Simulation summary

| compound | symmetry | case | method | result |
|---|---|---|---|---|
| La2STeH2 | P-3m1 | +1% uniaxial strain along [1-100] | DD-RSH-CAM | calculated band gap Eg 2.59 eV |
| ordered MoGe0.75Sn0.25 | No. 38 | at p = 1 GPa | r²SCAN | average volume per atom 20.1 Å^3/atom |